Computed values

Calculations on an added Sn atom in a-Ru72B28 (largest-void insertion with ionic relaxation, mean of the per-site values) with DFT-r2SCAN (remark: this method missed its lab check; a learned potential made the glass; other atoms move most in some hops; single hops understate the barrier to diffusion) yield a single-hop diffusion barrier, easiest hop of 2.23 eV. With DFT-r2SCAN, we obtain for an added K atom in a-W2C (largest-void insertion with ionic relaxation, mean of the per-site values) (remark: this method missed its lab check; a learned potential made the glass; other atoms move most in some hops; single hops understate the barrier to diffusion) a single-hop diffusion barrier, easiest hop of 2.97 eV. Calculations on an added Mg atom in a-Ni60Nb40 (largest-void insertion with ionic relaxation, mean of the per-site values) with DFT-r2SCAN (remark: this method missed its lab check; a learned potential made the glass; other atoms move most in some hops; single hops understate the barrier to diffusion) yield a single-hop diffusion barrier, easiest hop of 1.59 eV. With PBEsol on r2SCAN geometries, we obtain for an added Hf atom in a-Ta4N (largest-void insertion with ionic relaxation, mean of the per-site values) (remark: the same calculation in r2SCAN missed its lab check; a learned potential made the glass; single hops understate the barrier to diffusion) a single-hop diffusion barrier, easiest hop of 2.56 eV and a solution energy at the saddle point of the lowest-barrier hop, relative to bulk Hf of 2.54 eV.